First-principles data

We ran r2SCAN on monoclinic TiMn$_{2}$S$_{6}$ (space group #12) and found that its largest local spin magnetic moment μ$_{spin}$ is 3.067 μB. When bismuth substituting for cadmium (Bi$_\text{Cd}$) in wurtz-stannite Ag$_{2}$CdGeS$_{4}$ (1/4 substitution) is calculated with PBEsol, the energy of substitution is 1.72 eV. We ran HSE06 on arsenic substituting for oxygen (As$_\text{O}$) (next to 1 W) in wolframite-type MgWO$_{4}$ (1/16 substitution) and found that its energy of substitution is 7.17 eV. We ran rVV10 on a neutral S vacancy (next to 2 Hf and 1 Pt) in HfPt4S4Se6 (space group C2/m) (30-atom cell) and found that its electronic DOS in a window of about ±0.4 eV centered on the Fermi energy is 0.187 states/eV per atom. We ran r2SCAN on β-USi$_{2}$ and found that its net magnetization is 0.74 Bohr magnetons per atom. We ran r2SCAN on a neutral Si vacancy in ThCr2Si2-type SrCo2Si2 (space group I4/mmm) (25-atom cell, from the pure elements) and found that its formation energy is 3.38 eV. We ran HSE06 on a neutral platinum vacancy (V$_\text{Pt}$) in triclinic PtAu$_{3}$Ag$_{4}$ (space group #2) (32-atom simulation cell) and found that its electronic DOS in a window of about ±0.4 eV centered on the Fermi energy is 0.255 states/eV per atom. When orthorhombic SrZnSb$_{2}$(010) (space group #62) (thickness t = 10.9 Å) is calculated with PET-OMAD-S (machine-learned potential), the surface energy γ is 0.60 J/m^2. When hexagonal BaHfAu$_{2}$Ga$_{2}$ (space group #187) is calculated with r2SCAN, the unit-cell parameter a is 4.476 Å, the unit-cell parameter c is 7.894 Å, the calculated density is 10.30 g/cm^3, the average nearest-neighbor distance ⟨d$_{NN}$⟩ is 2.807 Å and the minimum interatomic distance is 2.586 Å. We ran HSE06 on rhombohedral EuOF(0001) (thickness t = 12.8 Å) and found that its largest local spin magnetic moment μ$_{spin}$ is 5.917 μB. When LaGaAl3 (space group I4mm) is calculated with PBEsol, the mean atomic volume is 20.3 Å^3/atom. When trigonal Ni$_{3}$Au$_{2}$CuSn$_{6}$(10$\bar{1}$0) (space group #162) (thickness t = 12.2 Å) is calculated with HSE06, the work function φ is 4.54 eV. When cubic Ba$_{2}$NiSbO$_{6}$ (space group #225) is calculated with HSE06, the electronic DOS in a window of about ±0.4 eV centered on the Fermi energy is 0.146 states/eV per atom. When hexagonal Y$_{2}$CS(11$\bar{2}$0) (space group #194) (thickness t = 3.7 Å) is calculated with HSE06, the surface energy γ is 1.16 J/m^2. We ran PBE0-1/3 on S substituting for F in Cs2NaAlF6 (space group Fm-3m) (1 in 24) (remark: doubtful: the run may have ended in a false, metastable or unconverged electronic or spin state) and found that its calculated maximum bandgap in the neighbourhood of the Fermi energy is 5.133 eV and its calculated electronic gap between occupied and empty levels is 0.000 eV. We ran N12 on tetragonal YAg$_{2}$Al$_{2}$(110) (space group #129) (thickness t = 6.4 Å) (remark: doubtful) and found that its electronic DOS in a window of about ±0.2 eV centered on the Fermi energy is 0.672 states/eV per atom.